First-principles data

- SiI3N(C(CH3)(NCH(CH3)2))(CH(CH3)2) adsorbed on Ni-terminated δ-Ni2Si(100) (axes b < a < c): rev-vdW-DF2 (remark: a lower, chelated state may have been missed) shortest N–Ni bond length between adsorbate and surface 2.02 angstrom, shortest I–Ni bond length between adsorbate and surface 2.50 angstrom, longest intra-adsorbate C-C bond length 1.53 angstrom, r_max(C–N), adsorbate-internal bonds 1.52 angstrom, length of the N–Si bond in the adsorbed state 1.74 angstrom, r_max(Si–I), adsorbate-internal bonds 2.55 angstrom